Compound, System, Functional, Remark, Result
CH3OH* → CH3* + OH* on CH2CHCHCH2/Mo(110) (CH2CHCHCH2 precoverage = 1.8 nm⁻²), slab area 1.12 × 10⁻¹⁴ cm² per cell, harmonic transition-state theory on rev-vdW-DF2, this method missed its lab check on clean surfaces' barriers; the layer has a lower arrangement that the search missed, "log10 of the forward rate constant in s⁻¹ (200 °C) 4.4; log10 of the forward rate constant in s⁻¹ (300 °C) 6.1; log10 of the forward rate constant in s⁻¹ (400 °C) 7.3; log10 of the backward rate constant in s⁻¹ (300 °C, per site at unit coverages) -11.2"
reaction Ru(EtCp)(dmpd)* → Ru(CH3C(CH)CHC(CH2)CH3)(EtCp)* + H* on Ru(10-15) precovered with 11.8 H per nm², "1.69 nm² cell, dmpd: 2,4-dimethylpentadienyl", harmonic transition-state theory on r2SCAN+rVV10//rev-vdW-DF2, "the same calculation in rev-vdW-DF2 missed its lab check on clean surfaces' barriers; may be too fast, as any rise to the separated fragments isn't counted", "log10 of the forward rate constant in s⁻¹ (200 °C) 13.0; log10 of the forward rate constant in s⁻¹ (300 °C) 13.1; log10 of the forward rate constant in s⁻¹ (400 °C) 13.1; log10 of the reaction probability per collision from the gas (300 °C, if the layer doesn't block it) 0.0"